At the DFT-HSE06 level, a neutral Cd-on-Hg antisite (site 3 of 3) in CdHg3Te4 in R3m (32-atom cell) shows a calculated widest gap near the Fermi level of 0.289 eV and a calculated gap between filled and empty levels of 0.289 eV.
According to DFT-r2SCAN, monoclinic Au8 Ga2 Sc1 (001) in C2/m, #12 (19.4 Å thin film) (remark: doubtful: it includes the strain energy of another functional's geometry) has a surface energy of 0.78 J/m².
According to DFT-HSE06, orthorhombic ordered Sc0.5In0.25Ga0.25N in Pmmm, #47 has a calculated widest gap near the Fermi level of 1.419 eV and a calculated gap between filled and empty levels of 1.419 eV.
According to DFT-r2SCAN, trigonal Be1 Se2 Te1 Zn2 (11-20) in P3m1, #156 (6.0 Å thin film) has a surface energy of 0.44 J/m².